* C1b SnPtMn: r2SCAN size of the spin polarisation at Fermi level 26 %